Computed values

At the r²SCAN level, hexagonal tungsten disilicide [P6_222, No. 180] shows a B_0 of 235 GPa. In the lab, WSi2 (I4/mmm) shows a bulk modulus of 222 GPa.

According to r2SCAN+rVV10, for the best-conducting or the mean polarisation, Ba3La2Ge2Se4 [P63/mmc] (remark: above a zero of ε1 at 1.16 eV that is too damped to count) has an energy ħω_pl of the lowest plasma resonance (highest-conductivity or mean polarisation) of 11.52 eV.